DFT results

With r²SCAN, we obtain for PbHfSe₃ (space group P-1) a m_e* of 0.35 m_e.